Simulation summary

Crystal & System & Functional & Remark & ΔE$_B$(Ga 1s, initial state) with respect to the pristine-film Ga average [eV] & Initial-state ΔBE(Ga 1s) vs. the same atom without the defect [eV] \\
\hline
amorphous Ga2O3 & Ga atom (bonded to 4 O; 3.03 Å from the defect) at an O vacancy (charge +2; the missing O was bonded to 3 Ga; nearest metals Ga at 1.7 Å, Ga at 2.0 Å, Ga at 2.0 Å, Ga at 3.0 Å and Ga at 3.5 Å) & r²SCAN & not checked against measurements; a learned potential made the glass; includes a lasting rearrangement of the glass; without the cell's charged background, about 0.2 eV higher per unit of positive charge; with the core hole its sign may differ & 0.38 & -0.08 \\
amorphous-phase InGaZnO$_4$ & Ga atom (bonded to 5 O; 3.78 Å from the defect) at an O vacancy (charge +2; the missing O was bonded to 2 In and 1 Zn; nearest metals Zn at 2.1 Å, In at 2.2 Å, In at 2.4 Å, Ga at 3.1 Å and Ga at 3.4 Å) & r²SCAN & not checked against measurements; a learned potential made the glass; without the cell's charged background, about 0.2 eV higher per unit of positive charge; with the core hole its sign may differ & 0.02 & 0.14 \\
amorphous Ga-Zn oxide (Ga:Zn = 2:1) & Ga atom (bonded to 4 O; 3.49 Å from the defect) at an O vacancy holding one H (charge -1; as H on metal; the missing O was bonded to 2 Ga and 1 Zn; nearest metals Ga at 1.3 Å, Ga at 2.0 Å, Zn at 2.1 Å, Ga at 3.1 Å and Ga at 3.3 Å) & r²SCAN & not checked against measurements; a learned potential made the glass; metals trap two of the electrons, and in HSE06 such forms are almost never as stable as charge +1; without the cell's charged background, about 0.2 eV higher per unit of positive charge; with the core hole its sign may differ & 0.23 & 0.16 \\
amorphous In-Ga-Zn-O (In:Ga:Zn = 1:2:1) & Ga atom (bonded to 6 O; 3.81 Å from the defect) at an O vacancy holding one H (charge -1; as H on metal; the missing O was bonded to 3 Ga; nearest metals Ga at 1.4 Å, Zn at 2.0 Å, Ga at 2.3 Å, Zn at 3.0 Å and Ga at 3.2 Å) & r²SCAN & not checked against measurements; a learned potential made the glass; metals trap two of the electrons, and in HSE06 such forms are almost never as stable as charge +1; without the cell's charged background, about 0.2 eV higher per unit of positive charge; with the core hole its sign may differ & 0.26 & -0.01 \\